Computed values

[B3LYP-D4/C-PCM with no outer waters] [Ni(NH3)5(H2O)]2+ in water, six-coordinate octahedral, total spin 1: shortest bond length from Ni to ammonia = 2.125 Å, longest bond length from Ni to ammonia = 2.139 Å, Ni–OH2 bond length = 2.239 angstrom